DFT results

crystal	space group	case	functional	remark	result	observed
Co2GeS2Se	P21	+2.4% biaxial strain in (010), no Poisson relaxation	PBEsol	-	mean nearest-neighbour distance 2.279 Å; shortest Se–neighbor distance in the first coordination shell 2.372 Å; longest Se bond length in the first coordination shell 2.421 Å	-
SC16 gallium arsenide	Pa-3	under biaxial strain of +3% in the (111) plane	MACE-MPA-0+D3(BJ) (machine-learned potential)	-	energy difference ΔE with respect to the unstrained lattice 13.07 meV/atom; mean in-plane normal stress in the tension-positive convention 3.159 GPa	-
GeSi5	P3m1	-	PBEsol	-	stiffness matrix element C33 186.7 GPa; stiffness matrix element C44 54.59 GPa	-
SrHfSb2Te2	P4mm	-	PBE	-	cell volume per atom 29.1 Å³ per atom	-
Fe-Ni compound Fe2Ni5	R-3m	under biaxial strain of -0.75% in the (11-20) plane	MACE-MPA-0 (machine-learned potential)	-	energy difference ΔE with respect to the unstrained lattice 1.450 meV/atom; mean in-plane normal stress in the tension-positive convention -2.752 GPa	-
Rb3Ca2Cl7 (rubidium calcium chloride)	I4/mmm	under biaxial strain of +1% in the (110) plane	PET-MAD-S 1.6 (machine-learned potential)	-	cell volume per atom 32.7 Å³ per atom	-
Sc2InN3 (scandium indium nitride)	P4/mmm	-	LDA	-	calculated smallest valence-to-conduction band gap at the same k-point 0.215 eV	-
ZrNbSi2 (zirconium niobium silicide)	Pmmm	-	optB88-vdW	doubtful: it includes the strain energy of another functional's geometry	E_form -0.34 eV/atom	-
HgSbSe2	R-3m	on the lattice of NaSbSe2	PBEsol	-	mean nearest-neighbour distance 2.918 Å; average of the 6 shortest interatomic distances from the Hg site 2.983 Å	-
KLiTa2O6 (potassium lithium tantalum oxide)	R32	at 4 gigapascals	PBEsol	-	cell parameter a 5.428 Å; c 13.66 Å; mass per unit volume 7.202 g cm⁻³; mean nearest-neighbour distance 2.049 Å; shortest Ta–neighbor distance in the first coordination shell 1.959 Å; longest Ta bond length in the first coordination shell 1.991 Å	-
elpasolite CLYC	Fm-3m	-	RPBE	-	mean electronic dielectric constant ε∞ 2.963; n∞ (orientational average) 1.721; birefringence Δn (ne − no) 0.000	refractive index = 1.81 (at 305 nm)
Cu2ZnO4 (copper zinc oxide)	I41/a	under biaxial strain of +0.5% in the (110) plane	PBEsol	-	cell volume per atom 10.2 Å³ per atom	-
Al3B5N8	Amm2	at 4 GPa	HSE06	-	calculated smallest valence-to-conduction band gap at the same k-point 4.123 eV	-
YFe3Sn2	P-62m	-	PBE	-	cell parameter a 9.461 Å; c 4.217 Å	-
SnPtS4 (tin platinum sulfide)	C2/m	under biaxial strain of +1% in the (100) plane	PBE+D3(BJ)	-	direction-averaged hole mass mh (harmonic mean) 0.550 m₀; energy difference ΔE with respect to the unstrained lattice 2.075 meV/atom; mean in-plane normal stress in the tension-positive convention 1.646 GPa	-
MgZnSi4O10	Amm2	-	PBE	-	lowest zone-center optical phonon frequency (negative if imaginary) 118.3 1/cm	-